Simulation summary

TaIrO$_{4}$ (tantalum iridium oxide) (C2/m), (100) facet, 17.8 Å film by MS0 -> ionisation energy 6.27 eV
NbLaNaKO$_{5}$ (P4/nmm), (100) facet, 8.6 Å film by r²SCAN -> ionisation energy 4.56 eV
tin sesquioxide (R$\bar{3}$), isolated sheet, 2 layers by DFT-LDA -> ionisation energy 5.45 eV
RbSb (rubidium antimonide) (P2$_{1}$/c), (010) facet, 10.7 Å film by GGA-PBEsol -> ionisation energy 3.01 eV